Computed values

Na3LiS4 (P3m1) (+1% biaxial strain in the (0001) plane) was studied in PET-OMat-S (machine-learned potential), where its total energy per atom referenced to zero strain equals 0.937 meV atom⁻¹ and its average in-plane stress (tensile positive) equals 0.679 GPa.
Within rigid-ion Morse (force field), rutile germanium oxide (#136) (under biaxial strain of +3% in the (001) plane, other dimensions fixed) is found to have a total energy per atom referenced to zero strain of 28.46 meV atom⁻¹ and an average in-plane stress (tensile positive) of 14.56 GPa.
α-aluminium oxide (under biaxial strain of -3.6% in the (0001) plane, other dimensions fixed) was studied in SevenNet-0 (machine-learned potential), where its total energy per atom referenced to zero strain equals 46.56 meV atom⁻¹ and its average in-plane stress (tensile positive) equals -25.64 GPa.
Within PBE+D3(BJ), trigonal platinum(IV) sulfide (#164) (ε = -1.5% along [11-20], all other strain components zero) is found to have a total energy per atom referenced to zero strain of 2.934 meV atom⁻¹ and a uniaxial tensile stress (negative in compression) of -3.564 GPa.
Within CHGNet 0.3.0 (machine-learned potential), Fe2BiTiO6 (R3) ((0001) in-plane biaxial strain of +2%) is found to have a total energy per atom referenced to zero strain of 6.084 meV atom⁻¹ and an average in-plane stress (tensile positive) of 4.012 GPa.
Within PET-MAD-S 1.6 (machine-learned potential), Ga2AlSbAs2 (Cm) (-2% biaxial strain in the (001) plane) is found to have a total energy per atom referenced to zero strain of 7.419 meV atom⁻¹ and an average in-plane stress (tensile positive) of -2.412 GPa.
trigonal TaSi<sub>5</sub>C<sub>6</sub> (#156) (under biaxial strain of -2.4% in the (11-20) plane, other dimensions fixed) was studied in PET-OMat-S (machine-learned potential), where its total energy per atom referenced to zero strain equals 21.95 meV atom⁻¹ and its average in-plane stress (tensile positive) equals -13.87 GPa.
Within GGA-PBE, orthorhombic Sr<sub>4</sub>In<sub>2</sub>PN (#38) (uniaxial strain ε = +1% along [100]) is found to have a total energy per atom referenced to zero strain of 0.475 meV atom⁻¹ and a uniaxial tensile stress (negative in compression) of 0.514 GPa.
tetragonal Sn<sub>5</sub>STe<sub>4</sub> (#139) ((001) biaxial strain, ε = +0.5%) was studied in GGA-PBE, where its total energy per atom referenced to zero strain equals 0.551 meV atom⁻¹ and its average in-plane stress (tensile positive) equals 0.570 GPa.
Within PW91, monoclinic YScN<sub>2</sub> (#12) (uniaxial strain ε = -0.8% along [100]) is found to have a total energy per atom referenced to zero strain of 0.858 meV atom⁻¹ and a uniaxial tensile stress (negative in compression) of -2.592 GPa.
monoclinic SnGeSb<sub>4</sub>Te<sub>8</sub> (#10) (uniaxial strain ε = -1.5% along [100]) was studied in rev-vdW-DF2, where its total energy per atom referenced to zero strain equals 1.209 meV atom⁻¹ and its uniaxial tensile stress (negative in compression) equals -0.795 GPa.
tetragonal VAu<sub>4</sub> (#87) ((110) biaxial strain, ε = -2.4%) was studied in GGA-PBE (remark: doubtful), where its total energy per atom referenced to zero strain equals 9.798 meV atom⁻¹.
Within PET-MAD-S 1.6 (machine-learned potential), cubic C4A3 (#217) ((001) biaxial strain, ε = -3%) is found to have a total energy per atom referenced to zero strain of 11.17 meV atom⁻¹ and an average in-plane stress (tensile positive) of -4.075 GPa.
Within MACE-MPA-0 (machine-learned potential), rhombohedral SnSi<sub>5</sub>C<sub>6</sub> (#146) ((0001) biaxial strain, ε = +0.8%) is found to have a total energy per atom referenced to zero strain of 2.196 meV atom⁻¹ and an average in-plane stress (tensile positive) of 3.754 GPa.
InGaO3 (P63/mmc) (-0.8% biaxial strain in the (0001) plane) was studied in PET-MAD-S 1.6 (machine-learned potential), where its total energy per atom referenced to zero strain equals 1.522 meV atom⁻¹ and its average in-plane stress (tensile positive) equals -2.699 GPa.
Within MACE-MPA-0 (machine-learned potential), tetragonal CeRhIn<sub>5</sub> (#123) (under biaxial strain of -3.6% in the (001) plane, other dimensions fixed) is found to have a total energy per atom referenced to zero strain of 36.01 meV atom⁻¹ and an average in-plane stress (tensile positive) of -7.468 GPa.
Within rigid-ion Morse (force field), monoclinic ZrO2 (P21/c) (-4.5% biaxial strain in the (001) plane, other dimensions held) is found to have a total energy per atom referenced to zero strain of 106.1 meV atom⁻¹ and an average in-plane stress (tensile positive) of -34.93 GPa.
Within GGA-PBE, monoclinic Mg<sub>2</sub>CdIn<sub>2</sub>SiO<sub>8</sub> (#8) ((001) biaxial strain, ε = +1.6%) is found to have a total energy per atom referenced to zero strain of 3.683 meV atom⁻¹ and an average in-plane stress (tensile positive) of 3.093 GPa.
In3BAs4 (Pm) (+4.5% uniaxial strain along [010]) was studied in PET-OMat-S (machine-learned potential), where its total energy per atom referenced to zero strain equals 9.696 meV atom⁻¹ and its uniaxial tensile stress (negative in compression) equals 2.735 GPa.
Within PET-OMAD-S+D3(BJ) (machine-learned potential), trigonal HgCdSe<sub>2</sub> (#156) (+4.5% [1-100]/[0001] shear strain) is found to have a total energy per atom referenced to zero strain of 1.843 meV atom⁻¹ and a shear component of the stress tensor of 0.490 GPa.
La2Mn3AuSi4 (P-4m2) (+1.5% biaxial strain in the (001) plane, other dimensions held) was studied in PET-OMat-S (machine-learned potential), where its total energy per atom referenced to zero strain equals 4.668 meV atom⁻¹ and its average in-plane stress (tensile positive) equals 2.155 GPa.
4H-zinc(II) sulfide ((0001) biaxial strain, ε = +3%) was studied in Stillinger-Weber (force field), where its total energy per atom referenced to zero strain equals 10.58 meV atom⁻¹ and its average in-plane stress (tensile positive) equals 3.067 GPa.
Within MACE-MPA-0+D3(BJ) (machine-learned potential), wurtzite magnesium telluride (under biaxial strain of +1.5% in the (0001) plane, other dimensions fixed) is found to have a total energy per atom referenced to zero strain of 4.132 meV atom⁻¹ and an average in-plane stress (tensile positive) of 1.271 GPa.
Within GGA-PBE, cubic RbO<sub>4</sub>Cl (#216) (under biaxial strain of +2.4% in the (001) plane, other dimensions fixed) is found to have a total energy per atom referenced to zero strain of 1.226 meV atom⁻¹ and an average in-plane stress (tensile positive) of 0.536 GPa.
Within PET-OMAD-S (machine-learned potential), Mg2Zn3O5 (C2/m) (+3% shear strain between [010] and [100]) is found to have a total energy per atom referenced to zero strain of 3.034 meV atom⁻¹ and a shear component of the stress tensor of 3.372 GPa.
rhombohedral Ge<sub>9</sub>Si (#160) (+0.75% [1-100]/[0001] shear strain) was studied in GGA-PBEsol, where its total energy per atom referenced to zero strain equals 0.201 meV atom⁻¹ and its shear component of the stress tensor equals 0.327 GPa.
Within MACE-MPA-0 (machine-learned potential), α-Ga4GeO8 (C2/m) (-1% biaxial strain in the (010) plane) is found to have a total energy per atom referenced to zero strain of 1.889 meV atom⁻¹ and an average in-plane stress (tensile positive) of -2.699 GPa.
Within PET-OMat-S (machine-learned potential), MgCd2ZnS4 (P3m1) (+1.6% uniaxial strain along [11-20], other dimensions held) is found to have a total energy per atom referenced to zero strain of 1.544 meV atom⁻¹ and a uniaxial tensile stress (negative in compression) of 1.273 GPa.
Within GGA-PBEsol, NbTi3C4 (Pmmm) (+2.4% biaxial strain in the (001) plane) is found to have a total energy per atom referenced to zero strain of 20.28 meV atom⁻¹ and an average in-plane stress (tensile positive) of 13.66 GPa.
tetragonal K<sub>3</sub>Cl<sub>2</sub>Br (#139) (uniaxial strain ε = +3% along [110]) was studied in GGA-PBEsol, where its total energy per atom referenced to zero strain equals 2.853 meV atom⁻¹ and its uniaxial tensile stress (negative in compression) equals 0.948 GPa.
Within PET-OMat-S (machine-learned potential), orthorhombic HfTi<sub>3</sub>O<sub>8</sub> (#71) ((001) biaxial strain, ε = +1.5%) is found to have a total energy per atom referenced to zero strain of 8.711 meV atom⁻¹ and an average in-plane stress (tensile positive) of 8.052 GPa.
half-Heusler IrMnSb (F-43m) (+2.25% biaxial strain in the (111) plane, other dimensions held) was studied in MACE-MPA-0 (machine-learned potential), where its total energy per atom referenced to zero strain equals 16.65 meV atom⁻¹ and its average in-plane stress (tensile positive) equals 5.881 GPa.